Calculated properties

Dy3WO6(BO3) (P63, hexagonal) by DFT-r2SCAN → mn* parallel to the (001) plane 3.9 m0, me* along c 1.6 m0
ZnNiSi2O6 (C2/c, monoclinic) by r²SCAN+U → ratio of bulk to shear moduli (K/G) 1.73, longitudinal elastic wave velocity (vl) 6.73 km/s, speed of sound (transverse waves) 3.84 km/s, vm 4.27 km/s, θ_Debye 576 K, theoretical minimum κL 1.6 W/(m K)
Sc2MgZr4 (Cmmm, orthorhombic) by DFT-r2SCAN → Sc magnetic moment 0.17 μB
K2AgCuCl4 (Imma, orthorhombic) by r²SCAN+rVV10 → K 3p electron count per atom (filled states) 6.0, occupied K 3p band centre relative to the VBM -13.40 eV, Ag 4d electron count per atom (filled states) 9.9, occupied Ag 4d band centre relative to the VBM -2.75 eV, Cu 3d electron count per atom (filled states) 9.8, occupied Cu 3d band centre relative to the VBM -0.40 eV